Computed values

Q: What does r2SCAN ΔSCF on r2SCAN+rVV10 geometries give for an N atom (in C8H22HfN3; bonded to 2 C and Hf; one of 2 alike) of the adsorbed product of the step O-Hf(NEt2)3* + NH3 → O-Hf(NH2)(NEt2)2* + HNEt2 (earlier: Hf(NEt2)4 binds at O-H and loses NEt2 as HNEt2) on α-cristobalite SiO2(101) with 4.9 single silanols per nm² (coverage 0.61 per nm²) (remark: not checked against measurements; the product may have lower forms)?
A: The core-level N 1s binding-energy shift (relative to N bonded to 2 C and Hf in gaseous Hf(NEt2)4) is 0.23 eV, the initial-state part of the N 1s shift (relative to N bonded to 2 C and Hf in gaseous Hf(NEt2)4) is 0.66 eV and the final-state (screening) part of the N 1s shift (relative to N bonded to 2 C and Hf in gaseous Hf(NEt2)4) is -0.43 eV.